DFT results

- Ni3Rh (Pm-3m, no. 221): PBEsol D(E) averaged from about 0.2 eV below to about 0.2 eV above EF 1.706 states/eV per atom, ⟨vF⟩ 2.382 10⁵ m/s, spin polarization around the Fermi energy -44.45 %, GH 105.5 GPa, VRH Young's modulus 275.3 GPa, stiffness matrix element C11 319.7 GPa
- CGe10Si5 (P1, no. 1), neutral silicon-site vacancy (site 1 of 5), 32-atom simulation cell: r2SCAN+SOC D(E) averaged from about 0.4 eV below to about 0.4 eV above EF 0.099 states/eV per atom
- AlB2-type B2Cr (P6/mmm, no. 191), substitutional rhenium on the chromium site, 1-in-8 replacement: HSE06 D(E) averaged from about 0.4 eV below to about 0.4 eV above EF 0.185 states/eV per atom, spin polarization around the Fermi energy 24.42 %, total spin moment per cell 16.75 μ_B, largest local magnetic moment (spin contribution) 2.579 μ_B
- (001)-oriented VW surface (Imma, no. 74), 13.0 Å thick layer: PBEsol D(E) averaged from about 0.2 eV below to about 0.2 eV above EF 0.934 states/eV per atom
- (10-10)-oriented SeTe2Zn3 surface (P6_3mc, no. 186), 10.9 Å thick layer: LDA (remark: doubtful: it includes the strain energy of another functional's geometry) E_surf 0.40 J/m²
- (11-20)-oriented BaIn2Ir surface (R3m, no. 160), 9.3 Å thick layer: PBEsol E_surf 0.78 J/m²
- CN3Nb3Ti (Pm-3m, no. 221), neutral nitrogen-site vacancy, 32-atom simulation cell: PBEsol D(E) averaged from about 0.4 eV below to about 0.4 eV above EF 0.452 states/eV per atom
- Hf2InTe4 (P2/m, no. 10), substitutional niobium on the hafnium site (site 1 of 2), 1-in-8 replacement: r2SCAN substitutional energy 1.40 eV
- FeSi, film, in (110) orientation,, ca. 14 Å thick: r2SCAN D(E) averaged from about 0.2 eV below to about 0.2 eV above EF 0.287 states/eV per atom
- CsI3KNa (C2/m, no. 12): SOGGA (remark: doubtful: it includes the strain energy of another functional's geometry) mixing energy relative to CsK2I3 and CsNa2I3 in the P-3m1 structure 10.19 meV per atom
- Bi2BrIO2 (P4mm, no. 99), 2D slab, 2-layer: HSEsol calculated direct band gap 2.729 eV, hole effective mass (harmonic mean over directions) 0.438 mₑ
- (11-20)-oriented Br2CaHg surface (R-3m, no. 166), 10.4 Å thick layer: PBEsol E_surf 0.18 J/m²